First-principles data

crystal; system; theory; remark; work function of the adsorbate-covered surface [eV]
clean C54-TiSi₂(001); intact adsorbed acetone, coverage 0.64 per nm²; r²SCAN on r²SCAN+rVV10 geometries; "the thin slab distorts; the surface is metastable, as it has a lower form"; 3.56
Ru(0001) with 1 ML of H in fcc sites; reacted SiI4 (split into I3Si (on Ru) and I (on Ru)), coverage 0.99 per nm²; r²SCAN on r²SCAN+rVV10 geometries; other products may be lower; 5.22
O-covered Ir(111) (0.25 ML, fcc sites, 2×2); reacted F2 (split into 2 × F (on Ir)), coverage 0.98 per nm²; r²SCAN on r²SCAN+rVV10 geometries; other products may be lower; 6.50
adsorbate-free Cu (111) facet; reacted F2 (split into 2 × F (on Cu)), coverage 1.14 per nm²; r²SCAN on r²SCAN+rVV10 geometries; other products may be lower; 5.25
bare TiN(100); intact adsorbed hexafluorobutadiene, coverage 0.86 per nm²; r²SCAN on r²SCAN+rVV10 geometries; "partly dissociated, with a bond stretched by over 18%; at best metastable, as a reacted form is lower"; 4.29
adsorbate-free Mo (110) facet; adsorbed product of the step ZnEt* → Zn* + Et* (earlier: ZnEt2 dissociates at its bond to Et), coverage 0.89 per nm²; r²SCAN on r²SCAN+rVV10 geometries; the product may have lower forms; 3.57
adsorbate-free Rh (111) facet; adsorbed product of the step Hf(NMe2)4 → Hf(NMe2)3* + NMe2*, coverage 1.01 per nm²; r²SCAN on r²SCAN+rVV10 geometries; the product may have lower forms; 3.23
pristine NiAl (110) facet; intact adsorbed MeOH, coverage 1.08 per nm²; r²SCAN on r²SCAN+rVV10 geometries; -; 3.81